Calculated properties

vacancy-compensated Mg-doped Hf₀.₅Zr₀.₅O₂ (monoclinic, P21/c) with 6.25% Mg on cation sites and 3.12% vacancies on O sites (polar-phase (111) in-plane lattice, ε∥ = +2%, this phase in its lowest-energy epitaxial orientation, single quasirandom Hf₁₅Zr₁₅Mg₂O₆₂ supercell) was studied in PBEsol (remark: not checked against measurements), where its energy referenced to the polar Pca21 film equals -5.5 meV per formula unit.
Within LDA, Zn-substituted Pbca ZrO₂ (antipolar orthorhombic), Zn/(all cations) = 3.12%, compensating O vacancy site fraction = 1.56% (polar-phase (111) in-plane lattice, ε∥ = 0%, this phase in its lowest-energy epitaxial orientation, single quasirandom Zr₃₁ZnO₆₃ supercell) (remark: not checked against measurements) is found to have an energy referenced to the polar Pca21 film of -7.4 meV per formula unit.
aluminum-doped tetragonal HfO₂ (space group P42/nmc) with Al on 12.5% of its cation sites and compensating vacancies on 3.12% of its O sites (polar-phase (001) in-plane lattice, ε∥ = +2%, this phase in its lowest-energy epitaxial orientation, single quasirandom Hf₂₈Al₄O₆₂ supercell) was studied in PBEsol (remark: the same calculation in r2SCAN+rVV10 missed its lab check; a more distorted form of the stress-free polar phase is lower; the tetragonal cell is distorted, and is tetragonal only on average), where its energy referenced to the polar Pca21 film equals -53.2 meV per formula unit.
antipolar HfO₂ (Pbca, No. 61) with 3.12% N occupancy of the anion positions and 1.56% of the O positions unoccupied to compensate (coherent with the polar phase's (111) plane at -2% biaxial strain, in its own energetically preferred orientation, Hf₃₂O₆₁N₂ simulation cell) was studied in r2SCAN+rVV10 (remark: not checked against measurements), where its energy referenced to the polar Pca21 film equals -16.7 meV per formula unit.
calcium-doped tetragonal HfO₂ (space group P42/nmc) with Ca on 6.25% of its cation sites and compensating vacancies on 3.12% of its O sites (polar-phase (111) in-plane lattice, ε∥ = +2%, this phase in its lowest-energy epitaxial orientation, single quasirandom Hf₃₀Ca₂O₆₂ supercell) was studied in PBEsol (remark: the same calculation in r2SCAN+rVV10 missed its lab check; the tetragonal cell is distorted, and is tetragonal only on average), where its energy referenced to the polar Pca21 film equals -17.2 meV per formula unit.